Within HSE06, a Si atom (bonded to 4 O at 1.60 to 1.62 Å; 5.6 Å into the amorphous SiO2 from the interface) (the lower in binding energy of 2 such) in a stack of SiO2 on Si(001) (remark: one small model of the interface) is found to have a q_Si (IAO, ground state) of 1.84 e.
O substituting for N ($\mathrm{O_{N}}$) in β-silicon nitride (3-coordinate N site, mean N–Si bond length 1.73 Å, spin-only moments 1 μB (charge 0) and 0 μB (charge -1)) was studied in HSE06 + one-dimensional multiphonon theory (remark: one charge is never the lowest (negative U); other routes probably dominate; such values missed their lab check badly, and real capture can be far faster), where its direct multiphonon hole capture cross-section at 300 K, charge state -1 equals 2e-23 cm², its direct multiphonon hole capture cross-section at 150 K, charge state -1 equals 7.7e-24 cm², its direct multiphonon hole capture cross-section at 450 K, charge state -1 equals 1.2e-22 cm², its C$_p$ (300 K, direct multiphonon capture, defect charge q = -1 before capture) equals 2.4e-16 cm³/s and its E$_a$ of the hole-capture cross-section σ$_p$(T) around 300 K (initial charge state q = -1) equals 0.08 eV.
An O atom (bonded to 3 Ga and 1 Zn; 3.50 Å from the defect) at interstitial H (charge -1; as H on metal; nearest metals In at 1.8 Å, Ga at 2.7 Å, Ga at 2.7 Å, Zn at 2.8 Å and Zn at 2.9 Å) in amorphous 1:3:2 indium-gallium-zinc oxide was studied in r2SCAN (remark: not checked against measurements; a learned potential made the glass; usually not the lowest form at this charge; without the cell's charged background, about 0.2 eV higher per unit of positive charge; with the core hole its sign may differ), where its initial-state O 1s core-level binding energy shift relative to the O average in the defect-free film equals -0.26 eV and its O 1s binding energy shift without final-state effects, relative to the same atom in the absence of the defect equals -0.03 eV.
Within HSE06, As on Si's site next to interstitial Cl in diamond cubic Si in Fd-3m (in its lowest form at each charge) is found to have a change in defect formation energy at -1.5% volumetric strain under hydrostatic deformation, charge state 0 of 194 meV, a change in defect formation energy at +1.5% volumetric strain under hydrostatic deformation, charge state 0 of -191 meV, a formation energy relative to the unstrained crystal at +2% biaxial strain in the (001) plane, most stable orientation, defect charge 0 of -365 meV, a change in defect formation energy at -1% strain under uniaxial stress along [110] for charge state 0, most favorable orientation of -21 meV and a change in defect formation energy at +1% strain under uniaxial stress along [110] for charge state 0, most favorable orientation of -182 meV.
The reaction RuEt(CO)2* + H2 → RuH(CO)2* + C2H6 on methylated amorphous SiO2 (a model of SiOCH), with 2.8 Si-CH3 and 1.4 OH per nm², carrying the product of O-H* + RuCpEt(CO)2 → O-RuEt(CO)2* + CpH (1.45 nm² of surface per supercell) was studied in ωB97M-V//r2SCAN+rVV10 (remark: not checked against measurements; one patch of a glass that a learned potential made; the adsorbed molecule has a nearly broken bond; the slab may have a lower form), where its activation barrier from the adsorbed state equals 0.11 eV.
In substituting for Zn ($\mathrm{In_{Zn}}$) in zincite (zinc oxide) was studied in DD-RSH-CAM (remark: a further charge may be stable; this method missed its lab check), where its q$_{max}$ (stable charge states) equals 1 e and its lowest stable charge state equals 0.00 e.
Within scalar-relativistic r2SCAN, the P–Rb pair (neutral atoms, isolated) (lowest electronic state found, positive when Rb carries the partial positive charge) is found to have a dipole moment at a separation of 1.1 Å of 3.35 D, a dipole moment at a separation of 1.2 Å of 3.69 D, a dipole moment at a separation of 1.3 Å of 4.14 D, a dipole moment at a separation of 1.4 Å of 4.61 D, a dipole moment at a separation of 1.5 Å of 5.06 D and a dipole moment at a separation of 1.6 Å of 5.46 D.
RuO4 adsorbed on a full inhibitor layer of 1,3-dimethylimidazol-2-ylidene (bound by IMe → C5H7N2* + ½ H2; 3.4 per nm²), less one molecule per cell, on bare TiN(100) (1.78 nm² cell) was studied in r2SCAN+rVV10 (remark: its electronic state is in doubt), where its closest approach of the molecule's O to any surface Ti atom equals 1.78 Å, its precursor Ru height relative to the top of the undisturbed layer (highest heavy atom) equals -1.8 Å and its Bader net charge of the adsorbate equals -2.17 e.
Within rev-vdW-DF2, an ordered monolayer of the amine C12H27N (R-NH2 → RNH2*, R = dodecyl) on bare monoclinic HfO2(-111) (2.29 molecules per nm², 1 per cell) (remark: not checked against measurements) is found to have an average reaction energy per adsorbate (uncoated surface and gas as reference, negative = favourable) of -2.33 eV and an area-normalised energy of reaction between the uncoated substrate and the vapour (negative when exothermic) of -5.3 eV/nm².
O interstitial in 1:3:6 (In:Ga:Zn) amorphous In-Ga-Zn oxide (at a site where it rests at charge 0 as a peroxide ion, with O bonded to Ga at 1.95 Å, Zn at 2.00 Å, Zn at 2.23 Å, and O bonded to In at 2.31 Å, In at 2.36 Å, Fermi level at the conduction band minimum, against ½O2) was studied in DD-PBE0 (remark: a learned potential made the glass; not checked against measurements, and a related check on crystals missed; one site in one model; includes a lasting rearrangement of the glass), where its formation energy in charge state -2 equals -2.15 eV.
Within transition-state theory on RPBE//r2SCAN+rVV10, the etch step *AlCl + *Cl → AlCl2(g) (the Al is an adatom, and takes Cl from the terrace) on RuAl(110) with 1.0 Cl per nm² on the terrace (periodic surface cell, 1.00 nm² in area) (remark: not checked against measurements; a higher saddle may lie on the way; its electronic state is in doubt; r2SCAN+rVV10's magnetism here may be an artefact; the products lie above the transition state) is found to have a log10 of the first-order rate constant k (s⁻¹) for crossing the barrier at 25 °C of 2.5, a log10 of the first-order rate constant k (s⁻¹) for crossing the barrier at 250 °C of 6.8 and a log10 of the first-order rate constant k (s⁻¹) for crossing the barrier at 600 °C of 9.0.
An O atom (bonded to 2 Ga and 1 Zn; 3.73 Å from the defect) at interstitial H (charge -1; as a hydroxyl; nearest metals Ga at 2.5 Å, In at 2.8 Å, Zn at 3.1 Å, Ga at 3.2 Å and Zn at 5.4 Å) in a-InGaZnO$_4$ at a low density of 5.24 g/cm³ was studied in r2SCAN (remark: such values missed their lab check; a learned potential made the glass; it may ionize in a larger cell; metals trap two of the electrons, and in HSE06 such forms are almost never as stable as charge +1; includes a lasting rearrangement of the glass), where its electric quadrupole coupling constant C_Q of the O-17 nucleus equals 5.36 MHz and its η$_Q$ equals 0.24.